Simulation summary

At the r²SCAN level, Sr3YCr2O8 [P1, no. 1] shows a critical temperature for antiferromagnetic order of 63 K, a T_MFA of 179 K, a θCW of -142 K, a total magnon bandwidth W_mag of 53 meV, a maximum magnon velocity v_max of 20 km/s and a lowest magnon velocity of 2.5 km/s.